First-principles data

Crystal  System  Functional  Remark  Result
Ir(CH3CH(CH2)CH3)F5 adsorbed on Al/Ir-terminated IrAl(110)  -  rev-vdW-DF2  a bond is so stretched that an adsorbate may be little more than its pieces; some starts fell apart, so it may be short-lived  sum of net atomic Bader charges over the adsorbate -2.11 e; adsorption-induced work function change at a coverage of one adsorbate per 1.79 nm² 0.56 eV; top harmonic vibrational frequency of the adsorbed species 3064 cm⁻¹
CH₃CNCH* on the Ni-terminated δ-Ni₂Si(100) surface (axes b < a < c)  -  rev-vdW-DF2  -  sum of net atomic Bader charges over the adsorbate -0.25 e; adsorption-induced work function change at a coverage of one adsorbate per 1.05 nm² -0.30 eV; top harmonic vibrational frequency of the adsorbed species 3040 cm⁻¹
cyclo[CCCH(O)CHCH] adsorbed on Ir(211)  -  rev-vdW-DF2  -  sum of net atomic Bader charges over the adsorbate -0.81 e; adsorption-induced work function change at a coverage of one adsorbate per 1.09 nm² -0.52 eV; top harmonic vibrational frequency of the adsorbed species 3047 cm⁻¹
NH₂NH* on NH-precovered Ru(0001), 5.9 NH nm⁻²  1.02 nm² cell  rev-vdW-DF2  -  sum of net atomic Bader charges over the adsorbate -0.31 e; work function change upon adsorption, ΔΦ -0.59 eV; top harmonic vibrational frequency of the adsorbed species 3356 cm⁻¹
Ti(HBr)(NH)Br adsorbed on N/Ti-terminated TiN(100)  -  rev-vdW-DF2  -  sum of net atomic Bader charges over the adsorbate -0.38 e; adsorption-induced work function change at a coverage of one adsorbate per 1.07 nm² 0.48 eV; top harmonic vibrational frequency of the adsorbed species 3427 cm⁻¹
tBuNH2 adsorbed on Si(100)-(2×1), with one Cl on each dimer atom  coverage 0.85 per nm², intact  r2SCAN+rVV10  at best metastable, as a reacted form is lower in r2SCAN+rVV10  adsorbate charge state from Bader charge analysis (net charge, electron gain negative) 0.02 e; adsorption-induced vacuum level shift -0.07 eV
COOH adsorbed on tetragonal MoSi₂(110) with mixed Mo/Si termination  -  rev-vdW-DF2  -  sum of net atomic Bader charges over the adsorbate -0.82 e; adsorption-induced work function change at a coverage of one adsorbate per 1.25 nm² 0.16 eV; top harmonic vibrational frequency of the adsorbed species 3621 cm⁻¹
SiH2(NMe2)2 adsorbed on bare monoclinic ZrO2(-111)  coverage 0.75 per nm², intact  r2SCAN+rVV10  -  adsorbate charge state from Bader charge analysis (net charge, electron gain negative) 0.19 e; adsorption-induced vacuum level shift -0.45 eV
W(110) with adsorbed ZnF  -  rev-vdW-DF2  some starts fell apart, so it may be short-lived  sum of net atomic Bader charges over the adsorbate -0.47 e; adsorption-induced work function change at a coverage of one adsorbate per 1.14 nm² -0.18 eV; top harmonic vibrational frequency of the adsorbed species 394 cm⁻¹
CO adsorbed on β-Si3N4(0001) with 6.0 OH and 6.0 NH per nm²  coverage 0.67 per nm², intact  r2SCAN+rVV10  the surface is metastable, as it has a lower form  adsorbate charge state from Bader charge analysis (net charge, electron gain negative) 0.01 e; adsorption-induced vacuum level shift -0.09 eV
ZrCl₄/Pt(111), clean surface  coverage 0.94 per nm², intact  r2SCAN+rVV10  -  adsorbate charge state from Bader charge analysis (net charge, electron gain negative) 0.12 e; adsorption-induced work function change 0.03 eV
NH3 adsorbed on α-quartz SiO2(0001) with 9.7 F per nm²  coverage 0.70 per nm², intact  r2SCAN+rVV10  -  adsorbate charge state from Bader charge analysis (net charge, electron gain negative) 0.08 e; adsorption-induced vacuum level shift -0.88 eV
Ti(OMe)4 adsorbed on hydroxylated anatase TiO2(001), with 4.7 terminal OH per nm²  coverage 0.78 per nm², intact  r2SCAN+rVV10  the real surface's reconstruction is left out  adsorbate charge state from Bader charge analysis (net charge, electron gain negative) 0.11 e; adsorption-induced vacuum level shift -0.86 eV
CH₃C(CH)CH₂ adsorbate on Mo₃Si(110), Si-terminated  -  rev-vdW-DF2  -  sum of net atomic Bader charges over the adsorbate -1.41 e; adsorption-induced work function change at a coverage of one adsorbate per 1.35 nm² -0.50 eV; top harmonic vibrational frequency of the adsorbed species 3027 cm⁻¹
atomic H adsorbed on Al-terminated θ-CuAl2(001) precovered with 8.2 CH3 per nm²  1.46 nm² cell  rev-vdW-DF2  -  sum of net atomic Bader charges over the adsorbate -0.85 e; work function change upon adsorption, ΔΦ 0.07 eV; top harmonic vibrational frequency of the adsorbed species 1705 cm⁻¹
Ta(NH)I₄ adsorbed on the nitrogen-terminated (10-11) face of epsilon-phase TaN  -  rev-vdW-DF2  -  sum of net atomic Bader charges over the adsorbate -1.08 e; adsorption-induced work function change at a coverage of one adsorbate per 1.12 nm² 0.64 eV; top harmonic vibrational frequency of the adsorbed species 3294 cm⁻¹
Nb(NMe2)5 adsorbed on hydroxylated α-Al2O3(0001), with 15.3 bridging OH per nm²  coverage 0.73 per nm², intact  r2SCAN+rVV10  -  adsorbate charge state from Bader charge analysis (net charge, electron gain negative) 0.01 e; adsorption-induced vacuum level shift -0.05 eV
Al(CH₃CH(CH₃)O)(CH₃) on the Al-terminated Al₃Ti(110) surface  -  rev-vdW-DF2  -  sum of net atomic Bader charges over the adsorbate -0.47 e; adsorption-induced work function change at a coverage of one adsorbate per 1.4 nm² -0.42 eV; top harmonic vibrational frequency of the adsorbed species 3022 cm⁻¹
Ir(Me-amd)(CO) adsorbed on Si-terminated IrSi(011) (axes b < a < c)  Me-amd: N,N'-dimethylacetamidinate  rev-vdW-DF2  -  sum of net atomic Bader charges over the adsorbate -0.80 e; adsorption-induced work function change at a coverage of one adsorbate per 1.57 nm² -0.76 eV; top harmonic vibrational frequency of the adsorbed species 3083 cm⁻¹
adsorbed CoH(PF₃) on Co/Si-terminated CoSi(100)  -  rev-vdW-DF2  -  sum of net atomic Bader charges over the adsorbate -0.49 e; adsorption-induced work function change at a coverage of one adsorbate per 1.17 nm² 0.38 eV; top harmonic vibrational frequency of the adsorbed species 1278 cm⁻¹
atomic Br adsorbed on Si-terminated C54-TiSi2(111) precovered with 18.4 Si per nm²  1.36 nm² cell  rev-vdW-DF2  the surface itself rearranges; the layer rearranges into a lower form than its reference; an adsorbed state may be short-lived; the layer is metastable  sum of net atomic Bader charges over the adsorbate -0.64 e; work function change upon adsorption, ΔΦ 0.27 eV; top harmonic vibrational frequency of the adsorbed species 194 cm⁻¹
BCl3 adsorbed on amorphous Si2N2O with 1.7 NH2, 3.4 OH and 3.4 NH per nm²  coverage 0.85 per nm², intact  r2SCAN+rVV10  one small patch, and a learned potential made the glass; the surface is metastable, as it has a lower form; a bond of the surface opens  adsorbate charge state from Bader charge analysis (net charge, electron gain negative) -0.01 e; adsorption-induced vacuum level shift 1.19 eV
Al(CH3)2Cl/NiAl(110) (clean surface)  coverage 1.08 per nm², intact  r2SCAN+rVV10  -  adsorbate charge state from Bader charge analysis (net charge, electron gain negative) -0.14 e; adsorption-induced work function change 0.10 eV
CH2CC adsorbed on Mo/N-terminated β-Mo2N(001)  -  rev-vdW-DF2  the program warned about an electronic state  sum of net atomic Bader charges over the adsorbate -1.30 e; adsorption-induced work function change at a coverage of one adsorbate per 1.08 nm² 0.10 eV; top harmonic vibrational frequency of the adsorbed species 3080 cm⁻¹